DFT results

Compound; Space group; Functional; Result
Co₃Ni₂Be₄B; P4/mmm; r²SCAN; "energy above competing phases 21 meV/atom; states at Fermi level 0.31 per eV per atom"
Zr₄Ru₄Rh₃As₆; I4/mmm; GGA-PBE; energy above competing phases 66 meV/atom
Y₂Ir₃Si₅; Ibam; r²SCAN; "energy above competing phases -43 meV/atom; states at Fermi level 0.33 per eV per atom"
NaZnN; Cmme; r²SCAN; energy above competing phases 38 meV/atom
AuInTe₂; Ibam; r2SCAN+rVV10; energy above competing phases 7 meV/atom
SrHgO₂; R3̄m; r²SCAN; energy above competing phases -161 meV/atom
Mg₂Ta₇H₁₁; C2; r²SCAN; "energy above competing phases 32 meV/atom; states at Fermi level 0.17 per eV per atom"
RhAl₂; I4/mmm; r²SCAN; "energy above competing phases 43 meV/atom; states at Fermi level 0.26 per eV per atom"